Calculated properties

a mean-field microkinetic model on r2SCAN+rVV10//rev-vdW-DF2 (worse than guessing on published processes) run on thermal ALD of TiSi2 on Si-terminated C49-TiSi2(021) (axes a < c < b) from TiI4, then SiH3N(CH3)2, doses: 10 Pa for 2 s then 100 Pa for 10 s, with 5 s purges (remark: this model missed its lab check; some by-products' volatility is assumed; saturation is unsure, as dense layers rebuild the surface; self-limited growth, with solid C favoured; not yet steady) finished: net Si growth per cycle (400 °C) = 0.44 atoms/nm², net Ti growth per cycle (400 °C) = 0.22 atoms/nm²